Simulation summary

Formula & Space group & Case & Method & Density of states within about 0.4 eV of the Fermi energy [states/eV per atom] \\
\hline
Pt$_{12}$PdIn$_{3}$ & P4/mmm, #123 & substitutional Mg impurity at the In site (site 1 of 2), 1/6 substitution & r2SCAN+D3(BJ) & 0.805 \\